Task: estimate the TASK result for arsenic vacancy (V_As) in the vicinity of the Al2O3/In0.5Ga0.5As(110) interface (9.1 Å into the In0.5Ga0.5As from interface 2, the lower (110) face of In0.5Ga0.5As against Al2O3, at a site bonded to 2 Ga + 2 In) (remark: one site in one model; a metastable level in HSE06; the same calculation in HSE06 missed its lab check).
Answer: transition level above valence band of In0.5Ga0.5As (+1/0) 0.67 eV and transition level above valence band of In0.5Ga0.5As (0/-1) 0.46 eV